Computed values

At the PBE0-D3(BJ)//ωB97X-D3(BJ) level, the gas-phase dissociative ionization e⁻ + Sb(OH)(OiPr)2 → Sb(OH)(OiPr)⁺ + OiPr + 2 e⁻ (remark: not checked against measurements) shows a minimum energy thermochemically required for the reaction at 0 K of 10.23 eV.

At the r2SCAN-D4//ωB97X-D3(BJ) level, the gas-phase dissociative electron attachment e⁻ + AlMe2(hmds) → AlMe(hmds) + CH3⁻ (hmds: bis(trimethylsilyl)amido) (remark: not checked against measurements) shows a minimum energy thermochemically required for the reaction at 0 K of 3.44 eV.

At the r2SCAN-D4//ωB97X-D3(BJ) level, the gas-phase ion-pair formation e⁻ + Ti(NCO)(NMe2)3 → Ti(NMe2)3⁺ + NCO⁻ + e⁻ (remark: not checked against measurements) shows a minimum energy thermochemically required for the reaction at 0 K of 7.07 eV.

At the CCSD(T)//ωB97X-D3(BJ) level, the gas-phase dissociative electron attachment e⁻ + Zr(NH2)3(NMe2) → Zr(NH2)3 + NMe2⁻ (remark: not checked against measurements) shows a minimum energy thermochemically required for the reaction at 0 K of 3.31 eV.

At the ωB97M-V//ωB97X-D3(BJ) level, the gas-phase ion-pair formation e⁻ + ScCl3(thf) → ScCl2(thf)⁺ + Cl⁻ + e⁻ (thf: tetrahydrofuran) (remark: not checked against measurements) shows a minimum energy thermochemically required for the reaction at 0 K of 7.49 eV.

According to B2GP-PLYP-D3(BJ)//ωB97X-D3(BJ), the gas-phase ion-pair formation e⁻ + Pd(MeCp)(allyl) → Pd(allyl)⁺ + MeCp⁻ + e⁻ (remark: not checked against measurements) has a minimum energy thermochemically required for the reaction at 0 K of 8.00 eV.

At the ωB97M-V//ωB97X-D3(BJ) level, the gas-phase ion-pair formation e⁻ + Hdmamp → CH3C(CH2)(CH3)OH⁻ + NMe2⁺ (rearranged) + e⁻ (parent molecule: 1-dimethylamino-2-methyl-2-propanol) (remark: not checked against measurements) shows a minimum energy thermochemically required for the reaction at 0 K of 8.48 eV.

According to CCSD(T)//ωB97X-D3(BJ), the gas-phase ion-pair formation e⁻ + MoCpCl(CO) → MoCl(CO)⁺ + Cp⁻ + e⁻ (remark: not checked against measurements; some of this molecule's thresholds have a large triples correction) has a minimum energy thermochemically required for the reaction at 0 K of 10.21 eV.

According to B2GP-PLYP-D3(BJ)//ωB97X-D3(BJ), the reaction PCl2(NiPr2)(g) + e⁻ → PCl(NiPr2)⁺(g) + Cl(g) + 2e⁻ (remark: not checked against measurements) has a minimum energy thermochemically required for the reaction at 0 K of 9.72 eV.

At the r2SCAN-D4//ωB97X-D3(BJ) level, the gas-phase ion-pair formation e⁻ + SiCl3(iPr-amd) → SiCl2(iPr-amd)⁺ + Cl⁻ + e⁻ (iPr-amd: N,N'-diisopropylacetamidinato) (remark: not checked against measurements) shows a minimum energy thermochemically required for the reaction at 0 K of 5.49 eV.

At the ωB97M-V//ωB97X-D3(BJ) level, the gas-phase dissociative electron attachment e⁻ + VCl3(OSiMe3) → VCl2(OSiMe3) + Cl⁻ (remark: not checked against measurements) shows a minimum energy thermochemically required for the reaction at 0 K of -0.59 eV.

At the PBE0-D3(BJ)//ωB97X-D3(BJ) level, the gas-phase dissociative electron attachment e⁻ + PMe2(SiMe3) → PMe(SiMe3)⁻ + CH3 (remark: not checked against measurements) shows a minimum energy thermochemically required for the reaction at 0 K of 1.74 eV.

According to PBE0-D3(BJ)//ωB97X-D3(BJ), the gas-phase dissociative electron attachment e⁻ + MoO2H(iPr-amd) → MoO2(iPr-amd)⁻ + H (iPr-amd: N,N'-diisopropylacetamidinato) (remark: not checked against measurements) has a minimum energy thermochemically required for the reaction at 0 K of 1.33 eV.

At the B2GP-PLYP-D3(BJ)//ωB97X-D3(BJ) level, the gas-phase ion-pair formation e⁻ + Si(OMe)3(dmp) → Si(OMe)2(dmp)⁺ + OCH3⁻ + e⁻ (dmp: 3-dimethylaminopropyl) (remark: not checked against measurements) shows a minimum energy thermochemically required for the reaction at 0 K of 7.13 eV.

At the r2SCAN-D4//ωB97X-D3(BJ) level, the gas-phase ion-pair formation e⁻ + Zr(NCO)(NMe2)3 → Zr(NCO)(NMe2)2⁻ + NMe2⁺ (rearranged) + e⁻ (remark: not checked against measurements) shows a minimum energy thermochemically required for the reaction at 0 K of 9.28 eV.

At the ωB97M-V//ωB97X-D3(BJ) level, the gas-phase dissociative ionization e⁻ + Si(OMe)3(Me-amd) → Si(OMe)3 + Me-amd⁺ (rearranged) + 2 e⁻ (Me-amd: N,N'-dimethylacetamidinato) (remark: not checked against measurements) shows a minimum energy thermochemically required for the reaction at 0 K of 12.69 eV.

At the PBE0-D3(BJ)//ωB97X-D3(BJ) level, the ionizing electron–NbCl5(C2H4) collision in the gas phase that yields the NbCl5 cation, a neutral C2H4 fragment and 2 free electrons (remark: not checked against measurements) shows a minimum energy thermochemically required for the reaction at 0 K of 10.30 eV.

According to r2SCAN-D4//ωB97X-D3(BJ), the gas-phase dissociative electron attachment e⁻ + Y(NH2)(NEtMe)2 → Y(NH2)(NEtMe) + NEtMe⁻ (remark: not checked against measurements) has a minimum energy thermochemically required for the reaction at 0 K of 2.80 eV.

At the ωB97M-V//ωB97X-D3(BJ) level, the gas-phase dissociative ionization e⁻ + CoFCl(tmeda) → CoCl(tmeda) + F⁺ + 2 e⁻ (tmeda: tetramethylethylenediamine) (remark: not checked against measurements) shows a minimum energy thermochemically required for the reaction at 0 K of 22.58 eV.

According to ωB97M-V//ωB97X-D3(BJ), the gas-phase dissociative ionization e⁻ + SbCl3(NHMe2) → SbCl2(NHMe2)⁺ + Cl + 2 e⁻ (remark: not checked against measurements) has a minimum energy thermochemically required for the reaction at 0 K of 9.59 eV.

At the PBE0-D3(BJ)//ωB97X-D3(BJ) level, the gas-phase dissociative ionization e⁻ + TiEt4 → TiEt3⁺ (rearranged) + C2H5 + 2 e⁻ (remark: not checked against measurements) shows a minimum energy thermochemically required for the reaction at 0 K of 7.85 eV.

According to r2SCAN-D4//ωB97X-D3(BJ), the gas-phase ion-pair formation e⁻ + MgCp(SiH3) → Mg(SiH3)⁺ + Cp⁻ + e⁻ (remark: not checked against measurements) has a minimum energy thermochemically required for the reaction at 0 K of 8.42 eV.

According to r2SCAN-D4//ωB97X-D3(BJ), the gas-phase ion-pair formation e⁻ + Ni(CO)2(NCMe) → Ni(CO)(NCMe)⁻ (rearranged) + CO⁺ + e⁻ (NCMe: acetonitrile) (remark: not checked against measurements; the double hybrid and the other functionals disagree) has a minimum energy thermochemically required for the reaction at 0 K of 14.69 eV.

At the r2SCAN-D4//ωB97X-D3(BJ) level, the gas-phase dissociative electron attachment e⁻ + Co(NH2)(cod) → Co(cod)⁻ + NH2 (cod: 1,5-cyclooctadiene) (remark: not checked against measurements; a ground state's spin is unsure) shows a minimum energy thermochemically required for the reaction at 0 K of 2.87 eV.